At the ωB97M-V//ωB97X-D3(BJ) level, gaseous NbCl3(OSiMe3) (name: trichloro(trimethylsiloxo)niobium) (remark: not checked against measurements) shows an AEA of 2.01 eV.

According to r2SCAN+rVV10, the reaction H2S(g) → S(surface) + H2(g) on initially bare TiN(100), after adsorbing 5.6 S per nm² (0.71 nm² cell) (remark: not checked against measurements; a rebuilt layer, which a real surface needn't reach) has a mean reaction energy between zero coverage and this coverage of -0.68 eV.

At the r2SCAN ΔSCF level, an O atom (neighbours Zn at 1.88 Å (which has 4 O), In at 2.01 Å (4 O), In at 2.15 Å (6 O); 2.73 Å from the defect) at an O vacancy holding two H (charge 0; as two H on metals; the missing O was bonded to 3 In and 1 Zn; nearest metals Zn at 1.9 Å, In at 2.1 Å, In at 2.2 Å, In at 2.8 Å and In at 3.0 Å) in non-crystalline In-Zn oxide of metal composition In:Zn = 1:1 (remark: not checked against measurements; a learned potential made the glass) shows a ΔBE(O 1s) relative to the O mean in the defect-free film of -0.01 eV.

According to HSE06 at r2SCAN's lattice, a C dopant on an O site paired with a Ga dopant on an Al site in corundum (alumina) (charge 0, C1 symmetry, local vibrational mode: the only one) (remark: its lab check passed, but had no case like this; may lie within the host's longitudinal optical band) has a harmonic frequency of 907 cm-1.

According to r2SCAN ΔSCF, a C dopant on an O site paired with Li at an interstitial site in β-gallium oxide (charge +1, on the O site with 3 Ga at 1.84 to 1.94 Å, atom: Li with 3 O at 1.75 to 1.87 Å and 4 Ga at 2.42 to 2.56 Å, part of the defect) (remark: such values missed their lab check, which had only other elements) has a Li 1s BE shift referenced to the lithium-on-gallium defect with charge -2 of 2.29 eV, a Li 1s BE shift due to initial-state effects, relative to the Li-on-Ga defect at q = -2 of 2.76 eV and a final-state contribution to the Li 1s core-level shift relative to Li on the Ga site in charge state -2 of -0.47 eV.

According to rev-vdW-DF2, the transition state for N diffusion into Mo(100) (the most weakly bound atom of an adsorbed layer of 5.0 N atoms/nm² (4 per cell), with the others left on the surface, between its most stable site up to 2.15 Å deep and that 2.15 to 4.3 Å deep) has a z(N) − z(top atoms of clean surface) of -2.27 Å, a nearest-neighbor N–Mo distance of 1.93 Å, a nearest-neighbor N–N distance between this atom and the rest of the layer of 4.56 Å and a partial charge on N from Bader analysis of -1.32 e.

At the rev-vdW-DF2 level, Si(CH3)2(OC(CF3)(CHC(CF3)(O)))* → Si(CH3)(OC(CF3)(CHC(CF3)(O)))* + CH3* on the Cu(111) surface (remark: not checked against measurements) shows a reaction energy for separately adsorbed reactants and products of 0.75 eV.

According to PW6B95-D3(BJ)//ωB97X-D3(BJ), the gas-phase ligand-exchange reaction Hf(N(CH3)2)4 + BCl3 → Hf(N(CH3)2)3Cl + BCl2N(CH3)2 (remark: not checked against measurements) has a TS enthalpy at 298 K relative to separated reactants (singlet pathway, step 2 of 2) of -157.6 kJ/mol.

At the rev-vdW-DF2 level, an ordered monolayer of the amine C10H6F17N (R-NH2 → RNH2*, R = 1H,1H,2H,2H-perfluorodecyl) on bare TiO2(110) in the rutile structure (3.49 molecules per nm², 2 per cell) (remark: this kind of calculation missed its lab check; sensitive to the slab's thickness; such changes were mostly too negative) shows a work function shift ΔΦ on coating (vacuum-level step, excluding band bending) of -0.75 eV.

According to PBE0-D3(BJ) on r2SCAN+rVV10 geometries, one H2 molecule in a-Y2O3 (at one cell's lowest site, centred 2.44 Å from the nearest atom of the undisturbed glass, closest contact H to O 2.10 Å) (remark: not checked against measurements; a learned potential made the glass; for the intact gas, which may also react with the glass) has a solution energy (relative to the free gas, negative if bound) of -0.12 eV.

According to G0W0@ωB97X-D3(BJ)//ωB97X-D3(BJ), gaseous CrOF4 (name: tetrafluorooxochromium) (remark: not checked against measurements) has an ionisation energy of occupied level 7, counted from the highest, degenerate levels grouped of 18.2 eV, an ionisation energy of occupied level 8, counted from the highest, degenerate levels grouped of 18.4 eV, an ionisation energy of occupied level 9, counted from the highest, degenerate levels grouped of 32.1 eV and an ionisation energy of occupied level 10, counted from the highest, degenerate levels grouped of 36.9 eV.

According to RPBE, an ordered alloy with magnesium at a site fraction x = 1/8 on the gallium sublattice of gallium nitride in No. 186 (wurtzite structure, neutral Ga7MgN8 cell of symmetry P3m1, in tension along [0001], other stresses relaxed) (remark: not checked against measurements; earlier instabilities weren't tested) has a tensile σ_ideal (first true-stress peak) of 24.7 GPa, an engineering tensile strain at peak stress of 12.5 % and a Δσ_ideal/σ_ideal(pure host) of -5.3 %.

According to HSE06 (partly with r2SCAN force constants) + T-matrix and Boltzmann transport, a H dopant on a N site in beta-silicon nitride in No. 176 (2c (on the threefold axis) N site, charge -2, H relaxed off the site, like an interstitial beside a vacancy, no free-carrier scattering, averaged over directions) (remark: the same calculation in r2SCAN missed its lab check on dopants that give free carriers; the defect's scattering is probably a little low; this method makes the pure crystal's conductivity far too high; rough, as an atom is too loosely held to be harmonic) has a κ_lat(300 K) at a defect concentration of 1×10¹⁷ cm⁻³ of 204 W/mK, a 300 K lattice thermal conductivity at a defect density of 1E18 cm-3 of 201 W/mK, a k_L (300 K, defect conc. 1e19 cm⁻³) of 175 W/mK, a k_ph (300 K, defect conc. 1e20 cm⁻³) of 94.8 W/mK and a lattice thermal conductivity at room temperature for a defect concentration of 1 × 10²¹ cm⁻³ of 33.8 W/mK.

According to rev-vdW-DF2, atomically adsorbed hydrogen on Cl-covered NbSi2(10-12) (Si-terminated, initial Cl coverage 9.1 per nm²) (1.53 nm² cell) (remark: the surface itself rearranges; the layer rearranges into a lower form than its reference; the layer has a lower arrangement that the search missed; the search may have missed a lower arrangement of the layer; may include a further rebuilding of the surface) has a net Bader charge of the adsorbate of -0.45 e, a ΔΦ_ads of -0.05 eV and a highest harmonic wavenumber of the adsorbate of 1502 cm-1.

According to rev-vdW-DF2//r2SCAN+rVV10, the etch step (*Si)2(*SiF)GeF + HF(g) → (*Si)2GeF2 + *SiHF (HF breaking the Ge-Si dimer bond; Ge in place of the reacting Si atom) on Si(100) 2×1 with both atoms of every dimer bearing one F (1.18 nm² cell) (remark: r2SCAN+rVV10 missed its lab check on barriers) has an E_a from the adsorbed state of 1.59 eV.

According to HSE06 on r2SCAN+rVV10 geometries, non-polar orthorhombic (Pbcn) Hf0.5Zr0.5O2 with Y on 3.12% of the cation sites and F on 1.56% of the anion sites (stress-free, one quasi-random Zr16Hf15YO63F cell) (remark: not checked against measurements) has a highest occupied electronic level measured from that of the polar Pca2_1 structure, with energies lined up at the anions of -0.33 eV and a CBM position referenced to the CBM of the polar Pca21 phase, using anion alignment of 0.18 eV.

At the LAK on r2SCAN geometries level, an In atom (bonded to 4 O; 3.42 Å from the defect) at an O vacancy holding one H (charge +1; as H on metal; the missing O was bonded to 1 In and 2 Ga; nearest metals Ga at 1.9 Å, In at 2.3 Å, Ga at 2.8 Å, In at 3.5 Å and In at 3.6 Å) in non-crystalline In-Ga oxide of metal composition In:Ga = 1:1 (remark: such values missed their lab check, which had only other elements; a learned potential made the glass) shows a nuclear quadrupole interaction constant C_Q(¹¹⁵In) of 343 MHz.

At the HSE06 on r2SCAN+rVV10 geometries level, a head-to-tail 90° (101) domain wall in tetragonal PbTiO3 containing a substitutional Ba_Pb defect (charge 0, defect at (0, 0, 0) of the non-polar parent's cell, one defect per 89 Å² of wall) (remark: not checked against measurements) shows a binding energy of the defect to the domain wall, positive for attraction of 0.074 eV and an energy difference between the two domains (absolute value) of 0.002 eV.

According to r2SCAN on r2SCAN+rVV10 geometries, one Ar atom in x = 1.5 composition of a-SiOₓ modeled by Si44O66 (at one cell's lowest site, centred 3.08 Å from the nearest atom of the undisturbed glass, closest contact Ar to O 3.14 Å) (remark: not checked against measurements; the glass is a bond-switching model) has a solution energy (relative to the free gas, negative if bound) of -0.04 eV.

At the r2SCAN on r2SCAN+rVV10 geometries level, one triplet O2 molecule in a-As2Se3 (at one cell's lowest site, centred 3.28 Å from the nearest atom of the undisturbed glass, closest contact O to Se 3.31 Å) (remark: not checked against measurements; a learned potential made the glass; the search can miss sites where the gas takes an electron or reacts) shows a solution energy (relative to the free gas, negative if bound) of -0.02 eV.

At the HSE06 level, Ni on Al's site in Ga3AlP4 in P-43m (an ordered alloy) (remark: this method missed its lab check) shows a highest stable defect charge state of 0.00 e and a q_min (lowest stable charge state) of -2 e.

According to r2SCAN+rVV10, a parallel-plate capacitor of wurtzite-type Al0.67Sc0.33N(0001) with both Mo(110) plates grounded (8 cation planes thick, ordered alloy with zigzag chains of the rarer cation, bcc Mo strained to fit the film, single domain, with In in place of all the outermost cations at its top interface, polarized away from the top interface) (remark: not checked against measurements; an interface reacted) has a P_⊥ (E = 0, mid-film structure, vs. layered hexagonal) of 104.7 μC/cm², an electric displacement D at the film center of 104.3 μC/cm² and a relative change in out-of-plane lattice spacing from bulk to film center at the same in-plane lattice of -0.1 %.

At the LAK on r2SCAN geometries level, an O atom (bonded to 1 In and 3 Zn; 3.01 Å from the defect) at an O vacancy holding two H (charge +2; as one H on metal and a hydroxyl; the missing O was bonded to 4 Zn; nearest metals Zn at 1.9 Å, Zn at 2.0 Å, Zn at 2.2 Å, Zn at 2.4 Å and Zn at 2.7 Å) in non-crystalline In-Zn oxide of metal composition In:Zn = 1:5 (remark: such values missed their lab check; a learned potential made the glass) shows a NQCC C_Q for ¹⁷O of 1.01 MHz.

According to optB86b-vdW on r2SCAN geometries, vacancy-mediated migration of Be in molybdenum mononitride in No. 62 (on Mo's site, paired with a vacancy of Mo, axes b < c < a, rich limits set by the pure elements or spontaneous vacancies, ignoring other compounds) (remark: the same calculation in r2SCAN missed its lab check; the perfect host can distort, which makes this less sure; a structure wasn't relaxed in its final electronic state; diffusion in real samples may be far faster) has an activation energy of diffusion with equilibrium vacancies, Mo-rich of 3.15 eV and an activation energy of diffusion with equilibrium vacancies, N-rich of 2.08 eV.

At the r2SCAN ΔSCF on r2SCAN+rVV10 geometries level, a C atom (bonded to 3 H and N; one of 2 alike) of intact adsorbed SiMe3(NMe2) on bare (0001)-oriented slab of hexagonal La2O3 (coverage 0.83 per nm²) (remark: not checked against measurements) shows an initial-state component of the C 1s chemical shift with respect to C with one N and 3 H neighbours in N,N-dimethyltrimethylsilylamine vapour of 0.49 eV.

At the harmonic transition-state theory on optB88-vdW//rev-vdW-DF2 level, Ir(CH2CHCH2)(CO)3* → Ir(CO)3* + CH2CHCH2* on NH-precovered Ir(211) (7.7 NH/nm²) (1.82 nm² cell) (remark: the same calculation in rev-vdW-DF2 missed its lab check on clean surfaces' barriers; the barrier may be far too high, as the path may not begin at the reactant's lowest pose; may be too fast, as any rise to the separated fragments isn't counted) shows a log₁₀ of the reaction probability per gas-surface collision at 300 °C, without blocking by the layer of 0.0.

At the HSE06 level, an Y dopant on a Zr site paired with H at an interstitial site in HZO in No. 7 (an ordered alloy, in its lowest form at each charge) (remark: not checked against measurements) shows a transition level (0/2−) above E_v of 4.04 eV, a linear pressure coefficient of ε(0/-2) − E_VBM of 4 meV/GPa and a rate of change with pressure of E_C − E_T for the (0/-2) level of 6 meV/GPa.

According to HSE06 + one-dimensional multiphonon theory, an Ag dopant on a Ge site in rutile germanium dioxide (net spin 1 μB at charge 0 and 2 μB at charge -1) (remark: from an extrapolated curve; other routes probably dominate; depends on where the coupling is taken; such values missed their lab check badly, and real capture can be far faster) has a σ_p(T = 300 K) for direct multiphonon capture of a hole at a defect of charge -1 of 5.4e-19 cm², a σ_p(T = 150 K) for direct multiphonon capture of a hole at a defect of charge -1 of 9.1e-19 cm², a σ_p(T = 450 K) for direct multiphonon capture of a hole at a defect of charge -1 of 4.6e-19 cm², a nonradiative hole capture coefficient at room temperature, direct multiphonon emission, for a centre initially in charge state -1 of 5.5e-12 cm³/s and an activation energy of the hole capture cross section near 300 K for charge state -1 of -0.01 eV.

According to r2SCAN+rVV10, the etch step *WO2F + *F → WO2F2(g) (the W is an adatom, and takes F from the terrace) on W(110) with 0.9 F per nm² on its terrace (1.13 nm² cell) (remark: the saddle may be that of another motion) has a change in zero-point energy from initial state to transition state of -0.01 eV.

At the r2SCAN on HSE06 geometries level, a Nb dopant on a Zr site paired with F at an interstitial site in monoclinic zirconia in No. 14 (charge -2, spin 1, about C1 symmetry, nucleus: Zr with 7 O at 2.03 to 2.30 Å, 3.39 Å from the atom with the most spin) (remark: hardly checked against measurements for such a metal; the isotropic part is numerically unsure by about 3 MHz; the isotropic part lacks core polarization; in a test radical the isotropic part was over 25% off the all-electron value) shows a ⁹¹Zr Fermi contact term A_iso of -2.69 MHz.

According to HSE06 on r2SCAN geometries, tin-doped c-BN (F-43m) (Sn on 3.12% of B sites, 2.7×10²¹ Sn atoms per cm³) (periodic array of neutral dopants, at the undoped r2SCAN lattice, no spin-orbit coupling) (remark: not checked against measurements) has a ΔE_VBM (doped minus undoped, host cores aligned) of -0.022 eV, a Bloch character retained by the valence band edge of 92 %, a fraction of the valence band edge state on tin of 2.6 %, a ΔE_CBM (doped minus undoped, host cores aligned) of -0.300 eV, a spectral weight P_Km(k) of the conduction band edge state of 96 % and a Sn character of the CBM of 13 %.

According to r2SCAN+rVV10//rev-vdW-DF2, the atomic-N-covered Al/Cu-terminated η2-CuAl(001) surface (axes b < c < a) (1.23 nm² cell) (remark: not checked against measurements; the surface itself rearranges; at best metastable in rev-vdW-DF2; may be far too high, as forms that rebuild the surface were set aside) has an integral formation energy per adsorbate at 10.6 nm⁻², referred to gaseous N2 of -0.85 eV.